{"formula": "low-density a-InGaZnO4 (ρ = 5.53 g/cm³)", "case": "O atom (neighbours Ga at 1.82 Å (which has 4 O), Zn at 1.94 Å (4 O), In at 2.07 Å (4 O); 3.28 Å from the defect) at an O vacancy (charge +1; the missing O was bonded to 2 In and 1 Ga; nearest metals Ga at 1.9 Å, In at 1.9 Å, In at 2.5 Å, Zn at 3.2 Å and In at 3.5 Å)", "xc": "LAK on r2SCAN geometries", "remark": "not checked against measurements; a learned potential made the glass; this form is never the stable one in HSE06", "isotropic ¹⁷O hyperfine coupling [MHz]": -33.3, "principal ¹⁷O hyperfine value (smallest in size) [MHz]": -24.2, "principal ¹⁷O hyperfine value (middle in size) [MHz]": -24.3, "principal ¹⁷O hyperfine value (largest in size) [MHz]": -51.4}